r2SCAN predicts that phosphorus dissolved at low concentration in LaRuSi3 [I4mm] has an enthalpy of solution of P of -0.87 eV, an enthalpy of solution of P at saturation of 0.94 eV, a ΔV_rel(P) of 0.0 Å3 and a change in heat of solution ΔH_sol on going from the elemental reference to saturation of 1.82 eV.